amorphous InGaZnO4, O atom (bonded to 2 In and 1 Ga; 3.68 Å from the defect) at interstitial H (charge +1; as a hydroxyl; nearest metals Zn at 2.4 Å, In at 2.7 Å, In at 2.9 Å, Zn at 2.9 Å and In at 2.9 Å) by r2SCAN meta-GGA (remark: such values missed their lab check; a learned potential made the glass; includes a lasting rearrangement of the glass) -> quadrupole coupling C_Q of ¹⁷O 4.93 MHz, field-gradient asymmetry η 0.33
interstitial Ge atom in amorphous hydrogenated silicon nitride, a-SiN:H, containing 20 at.% H, mean over cells' lowest sites by r2SCAN meta-GGA (remark: not checked against measurements; the glass is a bond-switching model; the guest binds to a flaw of the glass in some cells) -> transition level above valence band (+2/0) 1.22 eV
α-quartz SiO$_2$ (P3$_2$21, no. 154), $\mathrm{Nb_{Si}}$, net spin 2 μB at charge -1 and 1 μB at charge -2 by DD-r2SCAN (remark: one vibration describes it poorly; from an extrapolated curve; such values missed their lab check) -> Huang Rhys factor (charge -2, from the geometry of charge -1) 90
a 5-atom Au cluster on monolayer h-BN, lowest form found, unreacted with the surface by DFT (PBEsol) (remark: the same calculation in r2SCAN+rVV10 missed its lab check) -> binding energy per atom against isolated adatoms (positive if bound) 1.65 eV, energy to detach one atom as an isolated adatom 1.64 eV, energy per atom relative to the bulk metal 1.67 eV, binding energy per atom against free atoms (positive if bound) 2.06 eV, energy to split into adsorbed clusters of 3 and 2 atoms 1.43 eV
SnF4(001), ligand transfer F* + SiCl2(CH3)2 → Cl* + SiFCl(CH3)2, which hands Cl to a top Sn atom (originally bonded to 6 F), 1.65 nm² cell by r2SCAN+rVV10 -> Cl-Sn distance at the transition state (a bond that the reaction forms) 2.42 Å, Si-F distance at the transition state (a bond that the reaction forms) 2.02 Å, Si-Cl distance at the transition state (a bond that the reaction breaks) 2.43 Å, F-Sn distance at the transition state (a bond that the reaction breaks) 2.06 Å, lower bound on the transition state's imaginary frequency 128 cm-1
gas-phase DI process e⁻ + GaO(OH) → 2e⁻ + GaO⁺ + OH by r2SCAN-D4//ωB97X-D3(BJ) (remark: not checked against measurements) -> thermochemical threshold energy at 0 K 13.61 eV
native oxide of tungsten, modeled as amorphous WO$_3$ with 4.1 OH per nm², reaction C3H9OSi* + H2 → C3H10OSi + H* at a full inhibitor layer of (dimethylamino)trimethylsilane (bound by SiMe3(NMe2) + H* → SiC3H9* + C2H7N; 2.7 per nm²), 1.46 nm² cell, gas at 10 Pa by transition-state theory on r2SCAN+rVV10 (remark: this method missed its lab check on layers' densities and losses; one patch of a glass that a learned potential made; with estimated vibrations) -> log10 of the prefactor of the reaction from the adsorbed state in s⁻¹ (250 °C) 10.1, log10 of the rate constant of the reaction from the adsorbed state in s⁻¹ (250 °C) -12.1
dissociative (e,2e) reaction of gas-phase TaCl$_3$Br leading to neutral TaCl$_3$ and the Br⁺ ion by B2GP-PLYP-D3(BJ)//ωB97X-D3(BJ) (remark: not checked against measurements; includes a large, rough spin-orbit shift; a ground state's spin is unsure) -> thermochemical threshold energy at 0 K 15.45 eV